Simulation summary

[r²SCAN+U] NbFeLi3O5 (Cm): min(donor d weight at VB edge, acceptor d weight at CB edge) = 73 %
[r²SCAN+rVV10] Rb2Pt3Te4 (Fmmm): atomic volume = 31.0 Å³ per atom